Computed values

- cubic CdTe, Nb-for-Cd substitution, dopant: Nb, 25%: PBEsol+SOC (remark: doubtful: the moment doesn't fit the electron count, so bands are partly filled on this k-mesh) net spin magnetic moment per cell 2.777 μB, largest local magnetic moment (spin contribution) 1.593 μB
- Cu2O2SSeY2 (Imma): MACE-MPA-0+D3(BJ) (machine-learned potential) E_f -2.09 eV/atom
- Cu5SnAs (P4/mmm), neutral Cu vacancy (11-fold site), 28-atom cell, from the pure elements: GGA-PBEsol ΔE_f 0.07 eV
- CaF6Rb2Zn (Fm-3m), neutral interstitial F, 40-atom supercell: MS1 net spin magnetic moment per cell 1 μB, largest local magnetic moment (spin contribution) 0.489 μB